{"compound": "Hf-Ti-Ir compound Hf2Ti3Ir", "space_group": "R-3m", "method": "PBEsol", "elastic stiffness c33 [GPa]": 270.1, "elastic stiffness c44 [GPa]": 57.40, "Poisson's ratio νH in the Hill approximation": 0.329, "speed of sound (longitudinal, polycrystalline) [km s⁻¹]": 4.575, "transverse sound velocity vt of the polycrystalline aggregate [km s⁻¹]": 2.309, "θD^el [K]": 297.2}
{"compound": "SrTiSb", "space_group": "I4/mmm", "method": "revTPSS", "remark": "doubtful: it includes the strain energy of another functional's geometry", "ΔHf [eV atom⁻¹]": -0.61}
{"compound": "Mo-Ir-Ni-Zn compound MoIrNiZn", "space_group": "I-4m2", "system": "lattice fixed to that of TaIrNiZn", "method": "LDA", "electronic DOS in a window of about ±0.2 eV centered on the Fermi energy [states/eV per atom]": 0.857, "average vF [10⁵ m/s]": 2.313, "largest single-site spin moment (m_max) [Bohr magnetons]": 0.000}
{"compound": "CaZn4S5", "space_group": "I-4m2", "method": "SCAN", "calculated smallest valence-to-conduction band gap at the same k-point [eV]": 2.509}
{"compound": "copper chromium oxide (Cu2CrO2)", "space_group": "P-3m1", "method": "PBEsol", "remark": "not the ground state", "ΔHf [eV atom⁻¹]": -1.06}
{"compound": "YSAt", "space_group": "P21/m", "method": "LDA", "transverse sound velocity vt of the polycrystalline aggregate [km s⁻¹]": 1.267, "θD^el [K]": 131.3}
{"compound": "V-Ni-Pt-Pd compound V2Ni2PtPd", "space_group": "Pmm2", "system": "-1.5% (100) biaxial strain", "method": "PBEsol", "remark": "without LO-TO splitting", "highest optical phonon frequency at Γ [1/cm]": 290}
{"compound": "Ca2BiSbO6", "space_group": "R3", "method": "PBEsol", "elastic stiffness c44 [GPa]": 57.77, "Poisson's ratio νH in the Hill approximation": 0.314, "speed of sound (longitudinal, polycrystalline) [km s⁻¹]": 5.671, "transverse sound velocity vt of the polycrystalline aggregate [km s⁻¹]": 2.956, "θD^el [K]": 407.4}
{"compound": "MgCd3S2Te2", "space_group": "Fmm2", "method": "PBEsol", "ΔHf [eV atom⁻¹]": -0.63}
{"compound": "MgAg2SiSe4", "space_group": "I-42m", "system": "under uniaxial strain of +3% in the [001] direction, other dimensions fixed", "method": "r2SCAN+SOC", "elastic strain energy [meV per atom]": 4.748, "tension-positive uniaxial stress [GPa]": 1.983}
{"compound": "In2GaAlAs3P", "space_group": "Cm", "system": "+1% (001) biaxial strain", "method": "HSE06", "remark": "without LO-TO splitting", "highest optical phonon frequency at Γ [1/cm]": 349}
{"compound": "Mo-Al compound Mo5Al", "space_group": "Cmmm", "method": "r2SCAN", "softest optical mode frequency at q = 0 (negative if unstable) [1/cm]": 120.1}